Calculated properties

formula	space group	case	method	remark	result
aqueous-phase Ge–O bond scission by F⁻ in the Ge(OH)3-OSiH3 model cluster for the oxide of SiGe	-	A-type (associative) path, +1 explicit H2O, 1 M etchant	r2SCAN-D4/SMD//B3LYP-D4	this method missed its lab check; with so few waters the separated reactants lie too high, so the etchant seems too reactive	Gibbs free energy of the reactant complex relative to the separated reactants at 25 °C -21.3 kJ/mol; G_rel of the 1st TS (forming Ge–F bond, 25 °C, zero at separated reactants) -13.8 kJ/mol; G_rel of the intermediate (adduct, 25 °C, separated reactants as reference) -44.6 kJ/mol; Gibbs energy at 25 °C of the second transition state, where the germanium–oxygen bond breaks, referenced to infinitely separated reactants 8.4 kJ/mol; G(product complex) − G(separated reactants) at 25 °C -33.0 kJ/mol
bare hexagonal La2O3(0001)	-	ordered monolayer of the sulfonic acid C18H38O3S (R-SO3H → RSO3* + H*, R = octadecyl, H* on a surface anion), 2.99 molecules per nm², 2 per cell	BEEF-vdW on rev-vdW-DF2 geometries	this kind of calculation missed its lab check; such changes were mostly too negative; includes a rearrangement of the surface	Φ_coated − Φ_uncoated (step in E_vac at zero band bending) -0.78 eV
amorphous 2:3:1 indium-gallium-zinc oxide	-	O atom (bonded to 2 In and 1 Ga; to 3 In and 1 Ga without the defect; 2.98 Å from the defect) at an O vacancy holding one H (charge -1; as H on metal; the missing O was bonded to 3 In and 1 Ga; nearest metals Ga at 2.0 Å, In at 2.3 Å, In at 2.3 Å, In at 2.4 Å and Ga at 2.8 Å)	HSE06 on r2SCAN geometries	such values missed their lab check; a learned potential made the glass; it may ionize in a larger cell; metals trap two of the electrons, and in HSE06 such forms are almost never as stable as charge +1; includes a lasting rearrangement of the glass	C_Q (e²qQ/h) of ¹⁷O 5.29 MHz
α-aluminum oxide	R-3c	Mo interstitial, spin-polarized, total moment 2 μB at charge state +4 and 3 μB at charge state +3	HSE06	the same atoms are lower as another defect; an unsure charge correction; such values missed their lab check	energy released on relaxing charge state +4 from the equilibrium geometry of charge state +3 to its own 1.12 eV; Huang–Rhys factor in charge state +4, starting from the geometry of charge state +3 13; energy of the effective phonon mode at charge +4, 1D configuration coordinate for the +4/+3 transition 81 meV; energy released on relaxing charge state +3 from the equilibrium geometry of charge state +4 to its own 1.16 eV; Huang–Rhys factor in charge state +3, starting from the geometry of charge state +4 13; energy of the effective phonon mode at charge +3, 1D configuration coordinate for the +4/+3 transition 82 meV
bare GaN(10-10)	-	ordered monolayer of the alcohol C4H10O (R-OH → RO* + H*, R = butyl, H* on a surface anion)	optB88-vdW on rev-vdW-DF2 geometries	not checked against measurements; a small difference, which magnifies errors	ΔE per added molecule (2.43 → 3.04 molecules/nm², ΔE < 0 favorable) -3.7 eV; ΔE per added molecule (3.04 → 4.06 molecules/nm², ΔE < 0 favorable) -2.5 eV
amorphous InGaZnO4 with 6.9 OH/nm²	-	band of the O-H stretch of hydrogen-bonded OH bonded to two Zn (one mode per cell) at the reacting site before the step O-H* + O-AlCl2* → (O)2AlCl* + HCl (earlier: AlCl3 monomer binds at O-H and loses Cl as HCl), cell covering 1.2 square nanometres	r2SCAN+rVV10	such values missed their lab check in r2SCAN+rVV10; one small patch, and a learned potential made the glass; other bonds also changed, which the equation doesn't show; rough for a hydrogen-bonded group	0→1 transition wavenumber (Morse oscillator estimate) 3452 cm^-1
thermal ALD of TaSi2 on Si-terminated TaSi2(10-12) from TaH3Cp2, then SiH4	-	doses: 10 Pa for 2 s then 100 Pa for 10 s, with 5 s purges	a mean-field microkinetic model on optB88-vdW//rev-vdW-DF2 (worse than guessing on published processes)	this model missed its lab check; the model has no sink for the precursor's carbon, so any that stays limits growth; saturation is unsure, as dense layers rebuild the surface; no growth of TaSi2, with solid SiC favoured; that may be false, as this functional puts deposition too far uphill	net per-cycle Si growth at 400 °C 0.00 atoms/nm²; net per-cycle Ta growth at 400 °C 0.00 atoms/nm²
As dangling bond (backed by two Ga and one As) with added OH near the interface of Al2O3 on As-terminated GaAs(001)	-	bottom As-terminated (001) GaAs/Al2O3 interface #2, site 1.2 Å into GaAs	HISS	one site in one model; the site was built around H, so may be tight; a lower structure may be missing; the passivant doesn't stay bonded at the defect; the defect moves or rebonds away from this site; its depth differs with its charge; not checked against measurements	binding energy (positive if bound) relative to a free OH radical, Fermi level at mid-gap of GaAs 3.88 eV; OH dissociation energy to the free OH radical, Fermi level at the conduction-band edge of GaAs 4.69 eV
aqueous cleavage of the Si-O bond of Si(CH=CH2)(CH3)2-OSiH3 (a cluster model of a silylated oxide or low-k film) by OH⁻	-	with 3 extra explicit water molecules and 1 M etchant, via an associative route	ωB97M-V/C-PCM//B3LYP-D4	this method missed its lab check	Gibbs free energy of the reactant complex relative to the separated reactants at 25 °C 45.8 kJ/mol; G_rel of the 1st TS (forming Si–O bond, 25 °C, zero at separated reactants) 63.8 kJ/mol; G_rel of the intermediate (adduct, 25 °C, separated reactants as reference) 55.5 kJ/mol; Gibbs energy at 25 °C of the second transition state, where the silicon–oxygen bond breaks, referenced to infinitely separated reactants 62.2 kJ/mol; G(product complex) − G(separated reactants) at 25 °C 1.6 kJ/mol
antiparallel GaSe-type AlS/PtS2 heterobilayer (AlS on top) in AbC/AccA stacking	-	stacking order: bottom → top, anions: uppercase, in-plane lattices: strained to match	LDA	not checked against measurements	vacuum-aligned VBM (upper-side vacuum) -5.885 eV; energy of the conduction band bottom with the top-side vacuum level set to zero -4.421 eV
fluorinated monoclinic HfO2(-111) at a coverage of 18.3 F nm⁻²	-	one impact of a neutral 50 eV Ne atom, vertical incidence, aimed 0.1 Å from the highest Hf, line passing 0.54 Å from an F at z = +1.8 Å and 0.10 Å from an Hf at z = 0 (z up from the top), slab 0 K, depth below the host's top atom, negative above	r2SCAN molecular dynamics	one trajectory, not a mean	ΔPE at 26 fs 16.48 eV; ΔPE at 46.9 fs 20.72 eV; ΔPE at 66.9 fs 20.55 eV; ΔPE at 80.2 fs 22.32 eV; ΔPE at 100 fs 22.41 eV; ΔPE at 141 fs 20.93 eV
AlN(10-10):OH,H (one OH per top Al, one H per top N) + 6.5 HCl nm⁻²	-	simulation cell with a 0.93 nm² cross-section parallel to the surface	r2SCAN+rVV10	a rebuilt layer, which a real surface needn't reach; the starting surface has a lower form	change in vacuum level on surface modification, aligned to the potential in the slab interior -0.81 eV
zirconium silicate	I41/amd	N-for-O substitution, charge +2, spin 1/2, about C1 symmetry, nucleus: Zr with 8 O at 2.04 to 2.53 Å, 3.43 Å from the atom with the most spin	r2SCAN on HSE06 geometries	a lower, rearranged state exists; the isotropic part lacks core polarization; in a test radical the isotropic part was over 25% off the all-electron value	⁹¹Zr anisotropic hyperfine coupling constant b (A∥ = a + 2b) -1.19 MHz
the product complex of the gas-phase abstraction Sc(N(CH3)2)3 + O → Sc(CH3NCH2)(N(CH3)2)2 + OH	-	triplet	ωB97X-D3(BJ)	-	r_C–H (bond cleaved in the reaction) 4.35 Å; MBO(C–H) for the bond broken during the reaction 0.00; d(O–H) for the bond formed by the reaction 0.96 Å; MBO of the O–H bond that forms in the reaction 0.96
(110) facet of CuCl	-	ligand transfer Cl* + Al(CH3)3 → CH3* + AlCl(CH3)2, which hands CH3 to a top Cu atom (originally bonded to 3 Cl), simulation cell with a 1.60 nm² cross-section parallel to the surface	RPBE//r2SCAN+rVV10	not checked against measurements; the product has a lower form; the whole slab distorted, so it may not be the real surface	reaction energy from the most stable bound state found to the separated products -0.02 eV
3C-silicon carbide	F-43m	Si self-interstitial, 3C polytype, charge 0, C2v symmetry, local vibrational mode: the 2nd highest of 4, mostly of atoms other than the defect's Si	HSE06 at r2SCAN's lattice	may lie within the host's longitudinal optical band	harmonic frequency 1001 cm^-1
Gd:HfO2 in the antipolar Pbca phase, 6.25 cation% Gd, with compensating V_O on 1.56% of O sites	-	epitaxial constraint: polar phase (001), biaxial strain -3%, orientation of lowest energy for this phase, 1 SQS, Hf30Gd2O63	HSE06 on r2SCAN+rVV10 geometries	not checked against measurements	energy relative to the polar orthorhombic Pca2_1 film -89.1 meV per formula unit
Al(CH3)3 adsorbed on Al/Sc-terminated Al3Sc(111) precovered with 2.5 (MeCp) per nm²	-	2.03 nm² of surface per periodic cell	rev-vdW-DF2	this method missed its lab check on clean surfaces; the surface itself rearranges; may include a further rebuilding of the surface; the clean surface's cell may differ in width; it binds differently on the clean surface	ΔE_ads relative to the clean surface (positive = weaker adsorption) 0.43 eV
(10-14) facet of MnCl2	-	reaction Mn(OH)2* → Mn vacancy + Mn(OH)2(g) at a top Mn atom (originally bonded to 5 Cl), simulation cell with a 1.58 nm² cross-section parallel to the surface	HSE06-D3(BJ)//r2SCAN+rVV10	not checked against measurements	etch product desorption energy 3.86 eV
Ga DB (N_3 back-bonds) with added H, Si3N4 on polar GaN, near-interface	-	0.6 Å deep in GaN, interface 1, Ga-face (0001) GaN/Si3N4	HISS	one site in one model; a metastable level in HSE06; a lower structure may be missing; the passivant doesn't stay bonded at the defect; a form with H as a separate proton is probably lower; the defect moves or rebonds away from this site; the same calculation in HSE06 missed its lab check	-1/-2 CTL relative to the GaN VBM 1.52 eV
gas-phase ion-pair formation e⁻ + Ta(NtBu)(NMe2)2 → Ta(NtBu)(NMe2)⁻ + NMe2⁺ (rearranged) + e⁻	-	-	B2GP-PLYP-D3(BJ)//ωB97X-D3(BJ)	not checked against measurements	thermochemical onset at 0 K 9.21 eV
amorphous 5:1:6 indium-gallium-zinc oxide	-	O atom (bonded to 1 In, 1 Ga and 2 Zn; 3.39 Å from the defect) at an O vacancy holding two H (charge +2; as one H on metal and a hydroxyl; the missing O was bonded to 4 Zn; nearest metals Zn at 1.9 Å, Zn at 1.9 Å, Zn at 2.0 Å, Zn at 2.0 Å and Ga at 3.6 Å)	r²SCAN	such values missed their lab check; a learned potential made the glass	C_Q (e²qQ/h) of ¹⁷O -1.38 MHz; EFG asymmetry parameter η 0.59
InAlP2	P-4m2	K on In's site	DD-RSH-CAM	-	spectral width of the emission at T = 300 K (h⁺ capture, initial q = -2) 0.32 eV
aqueous conversion of [Y(HSO4)(H2O)8]²⁺ (tricapped trigonal prismatic, singlet, ligand bound by 1 sulfuryl O, protonated at sulfuryl O) to [Y(HSO4)(H2O)7]²⁺ (dodecahedral, singlet, ligand bound by 1 sulfuryl O, protonated at sulfuryl O)	-	balanced by liquid water; ligand, in any protonation state: sulfate	ωB97M-V/SMD//B3LYP-D4 with 12 explicit outer waters and a learned potential's vibrations	not checked against measurements; unsure by about 10 kJ/mol	ΔG°(25 °C) 0.0 kJ/mol
Co at the Σ3 (112) symmetric tilt boundary with a [1-10] tilt axis in fcc rhodium	-	substituted for Rh, areal solute concentration 5.65 atoms/nm²	r²SCAN	-	shortest cobalt-rhodium distance 2.49 Å; nearest-neighbour Co–Co spacing (minimum) 2.69 Å; cobalt solute charge by Bader partitioning 0.40 e; change in grain boundary normal expansion with respect to the clean boundary -0.12 Å; magnetic moment of the Co solute 2.12 μB
beta-gallium(III) oxide	-	Ni-for-Ga substitution, octahedral Ga site, +1 charge state, free-carrier scattering neglected, directionally averaged	HSE06 (partly with r2SCAN force constants) + T-matrix and Boltzmann transport	the same calculation in r2SCAN missed its lab check on dopants that give free carriers; the defect's scattering is probably a little low; the change in the bonds probably reaches beyond the atoms calculated	lattice heat conductivity for 1 × 10¹⁷ defects per cubic centimetre at 300 K 16.2 W/mK; phonon heat conductivity for 1 × 10¹⁸ defects per cubic centimetre at 300 K 16.2 W/mK; 300 K lattice thermal conductivity at a defect density of 1E19 cm-3 16.1 W/mK; kph (300 K, defect conc. 1e20 cm⁻³) 15.3 W/mK; phononic thermal conductivity at 300 K with 1 × 10²¹ defects per cubic centimetre 11.4 W/mK
Ge(001)-(2×1):H surface (termination intact outside the sites involved)	-	band of the antisymmetric deformation of GeH3 bonded to Ge (4 modes per cell) at the reacting site after the step Ge2H6(g) → GeH3* + GeH3* (at the two atoms of one dimer (bare Ge and bare Ge)), cell covering 2.6 square nanometres	rev-vdW-DF2	the product may have lower forms	intensity-weighted centroid of the harmonic frequencies 845 cm^-1
nickel monosilicide	Pnma	one extra Mn atom, having replaced one Ni by kick-out, that Ni pushed off its site	r²SCAN	-	partial charge on manganese from Bader analysis 0.14 e; local magnetic moment on Mn 1.57 μB; trace of the relaxation volume tensor 14.4 Å3; shortest manganese-silicon distance 2.31 Å; shortest manganese-nickel distance 2.48 Å
reaction Ni(CH2CHCH2)(Cp)* → Ni(CH2CCH2)(Cp)* + H* on Ni-terminated δ-Ni2Si(100) (axes b < a < c) precovered with 5.7 CH3 per nm²	-	1.05 nm² of surface per periodic cell	optB88-vdW//rev-vdW-DF2	the same calculation in rev-vdW-DF2 missed its lab check on clean surfaces' barriers; the layer rearranges into a higher form than its reference, and a lower one may exist; any barrier to entering the layer is left out	transition-state energy relative to the gas-phase reactant -0.01 eV
rhombohedral BaTiO3	R3m	interstitial Pt	r2SCAN with HSE06 band edges	a lower state may be missing; such peaks were too low in GaN	peak photon energy emitted if electron capture by the +3 charge state is radiative 2.17 eV
Y2O3 bulk phase	Ia-3	etch reaction 1/2 Y2O3(s) + 3 HCl(g) + 2 THF(g) → YCl3(THF)2(g) + 1.5 H2O(g)	RPBE//r2SCAN+rVV10	only r2SCAN+rVV10 has a lab check's verdict	overall reaction energy per atom removed -1.55 eV
Sc2O3 glass	-	one He atom	PBE0-D3(BJ) on r2SCAN+rVV10 geometries	not checked against measurements; a learned potential made the glass; in some cells a lower path may be missing	median activation energy of permeability for 5 model cells (peak of the lowest-barrier path across the glass, gas-phase reference) 1.67 eV; median migration energy Em of 5 model cells (deepest site to the peak of the lowest-barrier path across the glass) 1.10 eV